Computed values

rhombohedral Er2LuC2 (space group R-3m) by r²SCAN (remark: 4f moments left out) -> net magnetic moment μ 0.00 μB per atom
Ti5Mo2 (space group R-3m) by r²SCAN -> largest local moment 0.82 Bohr magnetons, spontaneous magnetization 0.07 T, spin polarization ratio at the Fermi energy (absolute value) 13 %, magnetic energy difference ΔE = E_other − EFM (lowest-energy other order) 22 meV per magnetic atom
triclinic YScB2O6 (space group P-1) by r²SCAN -> shear modulus of elasticity 98 GPa, tensile modulus 248 GPa
MnInO3 (space group P63cm) by r2SCAN+U -> density 6.24 g/cm³, decomposition energy (negative if stable) 0 meV atom⁻¹
monoclinic CrIrSi2 (space group P21/c) by r²SCAN -> largest local moment 1.83 Bohr magnetons, magnetic energy difference ΔE = E_other − EFM (lowest-energy other order) -45 meV per magnetic atom
monoclinic manganese(II) metavanadate, (001) slab by r2SCAN+U -> surface energy γ 0.68 J m-2
CoSnF7 (space group Imma) by r2SCAN+U+rVV10 -> density 3.97 g/cm³, decomposition energy (negative if stable) 39 meV atom⁻¹
monoclinic VWSi2 (space group P21/m) by r²SCAN -> net magnetic moment μ 0.00 μB per atom
monoclinic MoRh2Cu (space group P2/m) by r²SCAN -> E_f -0.17 eV atom⁻¹
monoclinic Fe21Al9O40 (space group C2) by r2SCAN+U -> density 4.75 g/cm³, decomposition energy (negative if stable) 45 meV atom⁻¹
AuVSe3 (space group P2/m) by r2SCAN+rVV10 (remark: the magnetic order is undecided) -> net magnetic moment μ 0.22 μB per atom
orthorhombic MnScCrTe4 (space group Imma) by HSE06 -> calculated electronic band gap 0.16 eV